Calculated properties

Calculations on K2V2HCl5 (space group Amm2) with r2SCAN+rVV10 yield a formation energy of -1.72 eV/atom. With r²SCAN, we obtain for Ba2MnRuO6 (space group No. 166) a formation energy of -2.32 eV/atom.